First-principles data

r2SCAN+D3(BJ) predicts that a 2D slab of Ga₆Se₅S in Cm (1L) has an effective mass of electrons of 0.22 mₑ.

r²SCAN predicts that Ag₄In₄Te₇Se in P1 (remark: doubtful: the gap is so narrow that the bands may be inverted) has an effective mass of electrons of 0.05 mₑ.

LDA gives a sheet of CaBiBS4 in C2/m (1 layer) an effective mass of electrons of 0.36 mₑ.

PBEsol gives Cu2ScAlS2Se2 in C2 (remark: doubtful) an effective mass of electrons of 0.78 mₑ.

HISS gives SnGeSeTe in Cc an effective mass of electrons of 0.14 mₑ.

r2SCAN+rVV10 gives TlInCdGeSe₄ in I222 an effective mass of electrons of 0.53 mₑ.

HSE06 gives MgLi₂SiSeS₃ in Cm an effective mass of electrons of 0.46 mₑ.

r²SCAN gives BaSbO₃ in C2/m (remark: doubtful) an effective mass of electrons of 0.27 mₑ.